| Crystal | System | Method | Remark | ⁶⁷Zn quadrupole coupling constant (C_Q) [MHz] |
|---|---|---|---|---|
| amorphous InGaZnO4 with a low mass density of 5.53 g cm⁻³ | Zn atom (bonded to 4 O at 1.96 to 2.04 Å), pristine, quenched model 4 | r²SCAN with semicore states | such values missed their lab check; a learned potential made the glass | -11.6 |